First-principles data

harmonic transition-state theory on RPBE//rev-vdW-DF2 run on the reaction Ru(EtCp)(dmpd)* → Ru(EtCp)* + dmpd* on Ru(0001) precovered with 0.6 dmpd per nm², 1.59 nm² cell, dmpd: 2,4-dimethylpentadienyl (remark: the path may rise further; any barrier to entering the layer is left out; only an estimate, as no saddle converged; may be too fast, as any rise to the separated fragments isn't counted; further bonds break past the saddle) finished: log10 of the reactive sticking probability at 300 °C, assuming no blocking by the layer = -24.6